First-principles data

Task: estimate the ωB97X-D3(BJ) result for gaseous TiOCl⁻ (triplet, anion of: chlorooxotitanium).
Answer: vibrational zero-point energy 0.090 eV

Q: What does ωB97X-D3(BJ) give for gaseous ZnEt(SH)⁺ (doublet, cation of: ethyl(sulfanyl)zinc)?
A: The vibrational zero-point energy is 1.938 eV.

Task: estimate the ωB97X-D3(BJ) result for gaseous Mo(OEt)⁻ (quintet, anion of: ethoxomolybdenum).
Answer: vibrational zero-point energy 1.877 eV

Q: What does ωB97X-D3(BJ) give for gaseous GeF(OH)3 (name: fluorotrihydroxygermane)?
A: The vibrational zero-point energy is 1.190 eV, the lowest harmonic frequency is 78 cm⁻¹ and the highest harmonic vibrational frequency is 3898 cm⁻¹.

Task: estimate the ωB97X-D3(BJ) result for gaseous SiFClBr⁺ (singlet, cation of: bromochlorofluorosilyl radical).
Answer: vibrational zero-point energy 0.181 eV

Q: What does ωB97X-D3(BJ) give for gaseous Y(SiH3)Cl2⁻ (doublet, anion of: dichloro(silyl)yttrium)?
A: The vibrational zero-point energy is 0.674 eV, the lowest harmonic frequency is 56 cm⁻¹ and the highest harmonic vibrational frequency is 2103 cm⁻¹.

Q: What does ωB97X-D3(BJ) give for gaseous AlH2⁻ (singlet, anion of: aluminium dihydride)?
A: The vibrational zero-point energy is 0.234 eV.

Task: estimate the ωB97X-D3(BJ) result for gaseous CoBr(CO) (name: bromo(carbonyl)cobalt).
Answer: vibrational zero-point energy 0.235 eV, lowest harmonic frequency 52 cm⁻¹ and highest harmonic vibrational frequency 2200 cm⁻¹

Q: What does ωB97X-D3(BJ) give for gaseous AsH2(OMe) (name: methoxyarsine)?
A: The vibrational zero-point energy is 1.589 eV, the lowest harmonic frequency is 177 cm⁻¹ and the highest harmonic vibrational frequency is 3131 cm⁻¹.

Q: What does ωB97X-D3(BJ) give for gaseous NbFCl2 (name: dichlorofluoroniobium)?
A: The vibrational zero-point energy is 0.113 eV.

Q: What does ωB97X-D3(BJ) give for gaseous NiMe (name: methylnickel)?
A: The vibrational zero-point energy is 0.947 eV, the lowest harmonic frequency is 545 cm⁻¹ and the highest harmonic vibrational frequency is 3138 cm⁻¹.

Task: estimate the ωB97X-D3(BJ) result for gaseous TiCl3(NCO)⁻ (doublet, anion of: trichloro(isocyanato)titanium).
Answer: vibrational zero-point energy 0.451 eV, lowest harmonic frequency 18 cm⁻¹ and highest harmonic vibrational frequency 2321 cm⁻¹

Task: estimate the ωB97X-D3(BJ) result for gaseous Ru(OH)4 (name: tetrahydroxoruthenium).
Answer: vibrational zero-point energy 1.572 eV

Task: estimate the ωB97X-D3(BJ) result for gaseous AlMe2(OSiMe3)⁻ (doublet, anion of: dimethyl(trimethylsiloxo)aluminium) (remark: the ion is at best metastable).
Answer: vibrational zero-point energy 5.058 eV

Task: estimate the ωB97X-D3(BJ) result for gaseous IrOI⁻ (doublet, anion of: iodooxoiridium) (remark: a ground state's spin is unsure).
Answer: vibrational zero-point energy 0.078 eV

Task: estimate the ωB97X-D3(BJ) result for gaseous TeH(NCO) (name: hydrido(isocyanato)tellurium).
Answer: vibrational zero-point energy 0.539 eV, lowest harmonic frequency 66 cm⁻¹ and highest harmonic vibrational frequency 2338 cm⁻¹

Q: What does ωB97X-D3(BJ) give for gaseous Ba(OH)⁻ (singlet, anion of: hydroxobarium)?
A: The vibrational zero-point energy is 0.312 eV.

Q: What does ωB97X-D3(BJ) give for gaseous Rh(hfac)(CO) (name: carbonyl(hexafluoroacetylacetonato)rhodium)?
A: The vibrational zero-point energy is 2.094 eV.

Task: estimate the ωB97X-D3(BJ) result for gaseous Hf(O)H⁻ (singlet, anion of: hydridooxohafnium).
Answer: vibrational zero-point energy 0.174 eV

Q: What does ωB97X-D3(BJ) give for gaseous TiF4(CO) (name: carbonyltetrafluorotitanium)?
A: The vibrational zero-point energy is 0.445 eV, the lowest harmonic frequency is 60 cm⁻¹ and the highest harmonic vibrational frequency is 2285 cm⁻¹.

Task: estimate the ωB97X-D3(BJ) result for gaseous SnCl3(OtBu) (name: (tert-butoxo)trichlorotin).
Answer: vibrational zero-point energy 3.550 eV

Q: What does ωB97X-D3(BJ) give for gaseous GaCl(NMe2)2⁺ (doublet, cation of: chlorobis(dimethylamido)gallium)?
A: The vibrational zero-point energy is 4.505 eV.

Q: What does ωB97X-D3(BJ) give for gaseous TiEt⁺ (triplet, rearranged, cation of: ethyltitanium)?
A: The vibrational zero-point energy is 1.715 eV, the lowest harmonic frequency is 200 cm⁻¹ and the highest harmonic vibrational frequency is 3188 cm⁻¹.

Task: estimate the ωB97X-D3(BJ) result for gaseous Si2H6⁻ (doublet, anion of: disilane) (remark: the ion is at best metastable).
Answer: vibrational zero-point energy 1.210 eV, lowest harmonic frequency 183 cm⁻¹ and highest harmonic vibrational frequency 2096 cm⁻¹